Q: What does LDA give for Li2Si3GeAs6 in P1 (remark: doubtful: it includes the strain energy of another functional's geometry)?
A: The energy relative to the composition-weighted average of LiGe2As3 and LiSi2As3 in their Imm2 forms is -0.067 meV/atom.